Computed values

Within HSE06, K2AuBr4 (space group P4/mmm) (remark: doubtful: a missing or small moment may come from starting with too little spin, or none) is found to have a D(E) averaged from about 0.4 eV below to about 0.4 eV above EF of 0.295 states/eV per atom. Within revTPSS, Sc6Sn2SiTe3 (space group C2/m) (under an applied pressure of 1.5 GPa) is found to have a D(E) averaged from about 0.4 eV below to about 0.4 eV above EF of 0.319 states/eV per atom. Within r²SCAN, In3AlN2Sb2 (space group Pm) is found to have a D(E) averaged from about 0.4 eV below to about 0.4 eV above EF of 0.248 states/eV per atom and a highest Γ-point phonon frequency of the simulation cell of 715.5 cm^-1. Within HSE06, AlAu (space group P-6m2) ((3+3) SL) is found to have a D(E) averaged from about 0.4 eV below to about 0.4 eV above EF of 0.343 states/eV per atom. FeCoNi4 (space group Pmm2) was studied in r²SCAN, where its D(E) averaged from about 0.4 eV below to about 0.4 eV above EF equals 0.818 states/eV per atom, its spin polarisation in the vicinity of the Fermi level equals -65.61 % and its largest atomic spin magnetic moment equals 3.021 μB. ordered Ba2Sb0.25P0.75 (space group Amm2) was studied in TM (remark: doubtful), where its D(E) averaged from about 0.4 eV below to about 0.4 eV above EF equals 0.600 states/eV per atom. ordered Ta0.5Nb0.5V5 (space group C2/m) was studied in optB88-vdW, where its D(E) averaged from about 0.4 eV below to about 0.4 eV above EF equals 1.619 states/eV per atom. V4CrFe3 (space group C2) was studied in r²SCAN, where its D(E) averaged from about 0.4 eV below to about 0.4 eV above EF equals 0.955 states/eV per atom and its highest Γ-point phonon frequency of the simulation cell equals 345.0 cm^-1. Within HSE06+D3(BJ), Hf4ZrS9Te (space group P3m1) (uniaxial strain ∥ [11-20]: +3%) is found to have a D(E) averaged from about 0.4 eV below to about 0.4 eV above EF of 0.148 states/eV per atom, an elastic strain energy of 7.928 meV atom⁻¹ and a σ (uniaxial, tension positive) of 3.833 GPa. Within rev-vdW-DF2, MnFeAl (space group Fmm2) is found to have a D(E) averaged from about 0.4 eV below to about 0.4 eV above EF of 1.157 states/eV per atom, a spin polarisation in the vicinity of the Fermi level of 10.79 % and a largest atomic spin magnetic moment of 0.269 μB. Within rMS-RPBEl, titanium diselenide (space group Pbcn) (-2.4% (001) biaxial strain) (remark: doubtful) is found to have a D(E) averaged from about 0.4 eV below to about 0.4 eV above EF of 0.386 states/eV per atom. Mg2RhAl2In (space group C2/m) was studied in LDA, where its D(E) averaged from about 0.4 eV below to about 0.4 eV above EF equals 0.365 states/eV per atom.